Computed values

When L12 InMg₃ ((111)-oriented single crystal, current in the (111) plane at 90° to [101̄], completely diffuse boundary scattering at the surfaces) is calculated with r2SCAN + a Boltzmann size-effect model (remark: not checked against measurements; its bulk resistivity comes from a calculation that missed its lab check), the 295 K resistivity of a square nanowire, 5 nm × 5 nm cross-section is 25.5 μΩ cm, the 295 K resistivity of a square nanowire, 10 nm × 10 nm cross-section is 15.7 μΩ cm and the 295 K resistivity of a square nanowire, 20 nm × 20 nm cross-section is 10.8 μΩ cm. We ran r2SCAN + a Boltzmann size-effect model on C40 VSi2 [P6222] ((10-10) top surface, current in that plane and perpendicular to [-12-10], single crystal with fully diffuse surfaces) (remark: not checked against measurements; its bulk resistivity comes from a calculation that missed its lab check) and found that its 295 K resistivity of a square nanowire, 5 nm × 5 nm cross-section is 50.9 μΩ cm, its 295 K resistivity of a square nanowire, 10 nm × 10 nm cross-section is 41.5 μΩ cm and its 295 K resistivity of a square nanowire, 20 nm × 20 nm cross-section is 37.3 μΩ cm. We ran RPBE + a Boltzmann size-effect model on Ag₂SrSi₂ [I4/mmm, no. 139] (grain-boundary-free, perfectly rough surfaces (p = 0), orientationally averaged) (remark: not checked against measurements; its bulk resistivity comes from a calculation that missed its lab check) and found that its 295 K resistivity of a square nanowire, 5 nm × 5 nm cross-section is 43.5 μΩ cm, its 295 K resistivity of a square nanowire, 10 nm × 10 nm cross-section is 27.5 μΩ cm, its 295 K resistivity of a square nanowire, 20 nm × 20 nm cross-section is 19.3 μΩ cm and its 295 K resistivity of a square nanowire, 50 nm × 50 nm cross-section is 14.5 μΩ cm. When Pd₂Nb [Immm, no. 71] ((101) single crystal, transport along [010], fully diffuse surface scattering (p = 0)) is calculated with r2SCAN + a Boltzmann size-effect model (remark: not checked against measurements; its bulk resistivity comes from a calculation that missed its lab check), the 295 K resistivity of a square nanowire, 5 nm × 5 nm cross-section is 27.7 μΩ cm, the 295 K resistivity of a square nanowire, 10 nm × 10 nm cross-section is 19.0 μΩ cm and the 295 K resistivity of a square nanowire, 20 nm × 20 nm cross-section is 14.8 μΩ cm.